DFT results

Q: What does HSE06-D3(BJ)//r2SCAN+rVV10 give for the etch step (*O)3Si(OH) + HF(g) + MeOH(g) → (*O)3SiF + CH3OH(g) + H2O(g) (HF replacing OH, with MeOH as the proton's relay) on amorphous SiO2 with 4.1 OH per nm² (at a site where one Si atom starts bonded to O at 1.59, O at 1.61, O at 1.64, O at 1.65 Å, 1.45 nm² cell) (remark: not checked against measurements; a better way to the gas may need less; one patch of a glass that a learned potential made; one site of one small amorphous model; the surface is metastable, as it has a lower form)?
A: The desorption energy of the two gaseous products together is 0.83 eV.